| formula | symmetry | case | experiment | method | result |
|---|---|---|---|---|---|
| NaGdOs3Si3 | P4/nmm | - | - | r²SCAN | mass per unit volume 9.73 g/cm³; E_hull (compound itself excluded from the hull) 23 meV atom⁻¹; cohesive energy of the solid 5.98 eV/atom; DOS at EF 0.29 per eV per atom |
| Ni3Co6MoTi2 | No. 160 | - | - | r²SCAN | mass per unit volume 8.77 g/cm³; E_hull (compound itself excluded from the hull) 73 meV atom⁻¹; cohesive energy of the solid 4.93 eV/atom; DOS at EF 0.50 per eV per atom |
| BeGeAs2 | No. 122 | - | - | r²SCAN+rVV10 | mass per unit volume 4.90 g/cm³; E_hull (compound itself excluded from the hull) -66 meV atom⁻¹; cohesive energy of the solid 3.76 eV/atom |
| KNa2Cu2AgP2 | P2/c | - | - | r²SCAN | mass per unit volume 3.85 g/cm³; E_hull (compound itself excluded from the hull) 1 meV atom⁻¹; cohesive energy of the solid 2.97 eV/atom |
| GaIr5Ta4 | No. 10 | - | - | r²SCAN | mass per unit volume 18.77 g/cm³; cohesive energy of the solid 7.62 eV/atom; DOS at EF 0.595 per eV per atom |
| CaMnSbO7 | P-3 | - | - | r²SCAN+U+rVV10 | mass per unit volume 3.76 g/cm³; E_hull (compound itself excluded from the hull) 204 meV atom⁻¹ |
| Ta3Zn2N2 | P63/mmc | - | - | r²SCAN | mass per unit volume 12.69 g/cm³; cohesive energy of the solid 5.87 eV/atom; DOS at EF 0.577 per eV per atom |
| AuYTe2 | No. 8 | - | - | r²SCAN+rVV10 | mass per unit volume 7.53 g/cm³; E_hull (compound itself excluded from the hull) 43 meV atom⁻¹; cohesive energy of the solid 4.32 eV/atom |
| GaScZnO4 | No. 10 | no spin | - | r²SCAN | mass per unit volume 5.12 g/cm³; cohesive energy of the solid 5.40 eV/atom |
| Zr29Si8C8N30 | P-3m1 | - | - | r²SCAN | mass per unit volume 6.40 g/cm³; E_hull (compound itself excluded from the hull) 33 meV atom⁻¹; cohesive energy of the solid 7.00 eV/atom; DOS at EF 0.08 per eV per atom |
| Sm63Ba | No. 225 | - | - | r²SCAN | mass per unit volume 7.29 g/cm³; DOS at EF 1.26 per eV per atom |
| LiBiTiO4 | P2/c | - | - | r²SCAN+rVV10 | mass per unit volume 6.33 g/cm³; E_hull (compound itself excluded from the hull) 50 meV atom⁻¹; cohesive energy of the solid 5.34 eV/atom |
| CsCa3Pt | P21/c | - | - | r²SCAN | mass per unit volume 3.06 g/cm³; E_hull (compound itself excluded from the hull) 83 meV atom⁻¹; cohesive energy of the solid 2.96 eV/atom; DOS at EF 0.64 per eV per atom |
| CeThO4 | R-3m | - | - | r²SCAN | mass per unit volume 8.60 g/cm³; cohesive energy of the solid 7.49 eV/atom |
| zirconium(IV) oxide | No. 60 | - | ZrO2 (phase not stated): density 5.73 g/cm³ (given as specific gravity), cohesive energy 7.573 eV per atom (heats of formation) | r²SCAN | mass per unit volume 5.48 g/cm³; E_hull (compound itself excluded from the hull) 41 meV atom⁻¹; cohesive energy of the solid 7.48 eV/atom |
| ScZr2TlC2S2 | R3m | - | - | r²SCAN | mass per unit volume 6.24 g/cm³; cohesive energy of the solid 5.97 eV/atom; DOS at EF 0.103 per eV per atom |